Simulation summary

Within DD-RSH-CAM, a sodium substitutional on yttrium in Al3YN4 (Cm) (ordered alloy) (remark: this charge state isn't settled) is found to have a nearest-neighbour Na–N distance, charge state -2 of 2.16 Å and a distance of the Na atom from the lattice site, charge -2 of 0.05 Å.

A sodium substitutional on aluminum in aluminum nitride (AlN) was studied in DFT-HSE06 (remark: this charge state isn't settled), where its nearest-neighbour Na–N distance, charge state +1 equals 2.19 Å, its distance of the Na atom from the lattice site, charge +1 equals 0.11 Å, its nearest-neighbour Na–N distance, charge state -1 equals 2.16 Å, its distance of the Na atom from the lattice site, charge -1 equals 0.04 Å, its nearest-neighbour Na–N distance, charge state -2 equals 2.17 Å and its distance of the Na atom from the lattice site, charge -2 equals 0.01 Å.